At the DFT-HSE06 level, Re₃Si₄ (I4/mmm) (at a pressure of 16 GPa) (remark: without LO-TO splitting) shows a highest-frequency Γ mode without LO–TO splitting of 476 cm⁻¹.

At the GFN1-xTB (tight binding) level, Si5C (P3m1) (remark: without LO-TO splitting) shows a highest-frequency Γ mode without LO–TO splitting of 635 cm⁻¹.